Computed values

La4NiMn3O12 in R-3, element: La; r²SCAN+rVV10; V_zz(La) 8.12 10²¹ V/m²; La quadrupolar asymmetry parameter η_Q 0.00; magnitude of eQV_zz/h for ¹³⁹La 40.47 MHz; position of the highest-frequency ¹³⁹La NQR line 8.67 MHz